1. Hf2ZrTiO8 in Pm, +0.8% uniaxial strain along [010]: PBEsol average volume per atom 11 Å³ per atom
2. LiRh<sub>2</sub>Si<sub>2</sub> in P4/mbm: rSCAN mean density of states in a window of roughly ±0.2 eV centred on E<sub>F</sub> 0.217 states/eV per atom
3. AlCMn<sub>2</sub>Sc in P4/mmm, spins alternating (001) planes: PBEsol average volume per atom 13 Å³ per atom
4. Pb<sub>11</sub>Si in P1: PET-OMat-S (machine-learned potential) formation energy 0.1 eV per atom
5. Ca<sub>2</sub>O<sub>8</sub>TeW in I-4: PBEsol average volume per atom 13 Å³ per atom
6. Bi2Te2ClI in P3m1: HSE06 computed minimum direct band gap 1.438 eV
7. ordered SrHf<sub>0.5</sub>Ti<sub>0.5</sub>O<sub>3</sub> in P4/mmm: LDA (remark: doubtful) directional harmonic mean hole mass ⟨1/m<sub>h</sub>*⟩⁻¹ 1.223 m_e
8. tetragonal BaTiO3 in P4mm, +1.6% biaxial strain in the (100) plane: PBEsol computed minimum direct band gap 2.289 eV; vs expt.: unstrained BaTiO3 (tetragonal, P4mm): smallest direct gap = 3.05 eV (single crystal, 298 K, from k^2 extrapolation, optical absorption edge)